{"formula": "Cu6 Sn5", "sg": "C2/c, monoclinic", "case": "η′-phase structure, axes b < c < a, β = 98°, in shear on (110) along [-110], other stresses relaxed", "xc": "r²SCAN", "distance between the Cu-Sn neighbours that the load stretches most (at 0% shear strain) [Å]": 2.692, "distance between the Cu-Sn neighbours that the load stretches most (at 1.4% shear strain) [Å]": 2.710, "distance between the Cu-Sn neighbours that the load stretches most (at 3.5% shear strain) [Å]": 2.738, "distance between the Cu-Sn neighbours that the load stretches most (at 7% shear strain) [Å]": 2.792, "distance between the Cu-Sn neighbours that the load stretches most (at 10.5% shear strain) [Å]": 2.854, "distance between the Cu-Sn neighbours that the load stretches most (at 14% shear strain) [Å]": 2.929}